Calculated properties

Within r²SCAN, an O vacancy with added F near the interface of SiO2 on the polar faces of 4H-SiC (0.7 Å into the amorphous SiO2 from interface 2, the C face, (000-1), of 4H-SiC against SiO2) (remark: one site in one model; its depth differs with its charge; not checked against measurements) is found to have a binding energy (positive if bound) relative to interstitial F 7.3 Å into the 4H-SiC (Fermi level at the VBM of 4H-SiC) of 4.89 eV, a binding energy (positive if bound) relative to interstitial F 7.3 Å into the 4H-SiC (Fermi level at mid-gap of 4H-SiC) of 4.97 eV and a binding energy (positive if bound) relative to interstitial F 7.3 Å into the 4H-SiC (Fermi level at the CBM of 4H-SiC) of 4.87 eV.